Calculated properties

At the PET-MAD-S 1.6+D3(BJ) (machine-learned potential) level, elpasolite Rb2NaYF6 (Fm-3m) shows a modulus of rigidity (Hill average) of 20.70 GPa, an aggregate Young's modulus Y (VRH) of 53.26 GPa, a single-crystal elastic constant C11 of 83.43 GPa, a single-crystal elastic constant C12 of 20.57 GPa, a single-crystal elastic constant C44 of 15.56 GPa and a Hill-averaged Poisson ratio of 0.286. At the PBE0 level, monoclinic Sn5O6 (P21/c) (+3.6% uniaxial strain along [001], other dimensions held) shows a calculated band gap of 3.18 eV. According to vdW-DF-C09, orthorhombic ordered Sn0.75Ge0.25O2 (Immm) (+1.5% biaxial strain in the (100) plane, other dimensions held) has an electron effective mass of 0.15 m0. At the DFT-PBE level, orthorhombic CrMnB4 (Pmmm) (remark: not the ground state; doubtful) shows an enthalpy of formation of -0.31 eV per atom. At the MACE-MPA-0 (machine-learned potential) level, cubic LaYSc2O6 (Fm-3m) shows a softest optical mode frequency at q = 0 (negative if unstable) of -309.3 cm^-1. At the DFT-PBE level, trigonal ordered Cd0.5Hg0.5S (P3m1) (-2% uniaxial strain along [0001]) shows a strain energy per atom of 1.868 meV per atom and a uniaxial tensile stress (negative in compression) of -1.110 GPa. According to PET-OMAD-S (machine-learned potential), orthorhombic TaTi3Si4 (Pmmm) (-0.8% biaxial strain in the (001) plane) has an average volume per atom of 14.4 Å³/atom. According to rev-vdW-DF2, trigonal PbSi5C5Sn (P3m1) (+0.8% biaxial strain in the (0001) plane) has a strain perpendicular to the (0001) plane of -0.132 %.